First-principles data

crystal & space group & system & method & theoretical widest gap near the Fermi level [eV] & theoretical gap between filled and empty levels [eV] \\
\hline
AgCuIn2Se2Te2 & C2, #5 & neutral Se self-interstitial (Se(i)), calculated in a cell of 32 atoms & TPSSh & 0.771 & 0.771 \\